According to r²SCAN+rVV10, a cluster of 6 Sn atoms on a WSe2 monolayer (most stable flat-lying geometry) (remark: the flat form isn't level) has a shortest Sn-Sn distance within the cluster of 2.76 Å, a shortest distance to a surface Se atom of 3.03 Å, a net Bader charge on the cluster of 0.31 e, a net Hirshfeld spin moment on the cluster of 0.0 μB and an adhesion energy against the free cluster frozen in this shape (positive if bound) of 1.40 eV.
According to harmonic transition-state theory on rev-vdW-DF2, SiOC(CH3)(CHC(CH3)(O))* → acac* + Si* on the Mo(111) surface (acac: acetylacetonate) (remark: this method missed its lab check on barriers; the barrier may be too low, as DFT didn't follow the whole path) has a log10 of the forward rate constant in s⁻¹ (200 °C) of 8.4, a log10 of the forward rate constant in s⁻¹ (300 °C) of 9.3, a log10 of the forward rate constant in s⁻¹ (400 °C) of 9.9 and a log10 of the backward rate constant in s⁻¹ (300 °C, per site at unit coverages) of 2.6.
At the r2SCAN meta-GGA level, a P_Al center in alpha-Al2O3 (charge state -2, P relaxed off-center) shows a displacement of P from the lattice site of 0.85 Å.
At the harmonic transition-state theory on optB88-vdW//rev-vdW-DF2 level, the fragmentation of adsorbed Si2H6 into adsorbed SiH3SiH2 and one hydrogen adatom on the Si-terminated (111) face of C54 TiSi2 precovered with bromine at an areal density of 8.8 atoms/nm² (A = 1.36 nm²) (remark: the same calculation in rev-vdW-DF2 missed its lab check on clean surfaces' barriers; the layer has a lower arrangement that the search missed; the surface itself rearranges; the search may have missed a lower arrangement of the layer; may include a further rebuilding of the surface; the layer is metastable) shows a log10 of the reaction probability per collision from the gas (300 °C, if the layer doesn't block it) of -13.5.
At the PBEsol ΔSCF on r²SCAN+rVV10 geometries level, a surface O atom (bonded to La, and to Mo of the adsorbate; 1.8 Å above the adsorbate-free surface's top heavy atom) beside the adsorbed product of the step MoO2Cl2 → MoO2Cl* + Cl* on unfunctionalized (0001) face of hexagonal La2O3 (surface coverage 0.83 nm⁻²) (remark: its lab check passed, but had no case like this; the product may have lower forms; a little less sure, as it converged slowly) shows a core-level O 1s binding energy (from the vacuum level of the adsorbate-free surface, calibrated to one measured line) of 534.49 eV.
According to rev-vdW-DF2//r²SCAN+rVV10, AlMe2Cl adsorbed on bare diamond(100), with symmetric dimers (2×1) (coverage 0.99 per nm², reacted: split into AlCH2Cl (on C), CH3 (on C) and H (on C), 1 Al-C and 1 C-H bonds opened) (remark: the same calculation in r2SCAN+rVV10 missed its lab check; counts from the monomer, though the vapour can be largely dimers; other products may be lower) has a reactive adsorption energy from the gas (negative if exothermic) of -6.49 eV.
According to r²SCAN+rVV10, the reaction HfCp2Cl2 → Hf(C5H5)2Cl* + Cl* (HfCp2Cl2 = dichlorobis(cyclopentadienyl)hafnium) on OH-terminated amorphous Ta2O5 (4.7 OH nm⁻²) (supercell area of 1.27 nm²) (remark: this method missed its lab check on barriers; one patch of a glass that a learned potential made; the slab has a lower form) has an activation barrier (from the adsorbed state) of 0.47 eV and a transition-state energy (relative to the separated reactants) of -1.00 eV.
According to PBEsol on r²SCAN+rVV10 geometries, Sc in place of Al paired with Sc in place of Al at the 180° domain wall on (10-10) in wurtzite AlN (the zigzag inversion boundary IDB*, charge 0, defect at (0.333, 0.667, 0) and (-0.667, -0.333, 0) of the non-polar parent's cell, one defect per 93 Å² of wall) (remark: not checked against measurements) has a binding energy to the wall (positive if they attract) of 0.073 eV and a size of its energy difference between the two domains of 0.000 eV.